First-principles data

Formula, Method, Remark, Result
"Pm-3m TiTc(111)/F-43m ZnS(111)A Schottky contact, coincidence cell 2", r2SCAN+rVV10 with HSE06 band edges, this method failed a lab check: a barrier's change between two metals on one substrate, n-SBH 0.932 eV; p-SBH 2.47 eV
P21212 Pd7Se4(010) on Fddd TiSi2(010), r2SCAN+rVV10, -, W_sep 2.79 J/m2; minimum distance across the interface d_min 2.26 Å; work function of Pd7Se4 minus that of TiSi2 0.720 eV
R-3m Sb(0001) grown on Fm-3m BaF2(111), r2SCAN+rVV10, this method failed a lab check: work of separation, W_sep 0.327 J/m2
"interface of β-(AlxGa1−x)2O3 (x = 0.125) with β-AlInxGa1−xO3 (x = 0.5), strained to β-AlIn0.5Ga0.5O3 (010)", a dielectric-dependent hybrid with spin–orbit coupling, -, conduction band offset Ec(β-AlIn0.5Ga0.5O3) − Ec(β-Al0.25Ga1.75O3) -0.126 eV; calculated bandgap of β-Al0.25Ga1.75O3 5.13 eV; calculated bandgap of β-AlIn0.5Ga0.5O3 5.14 eV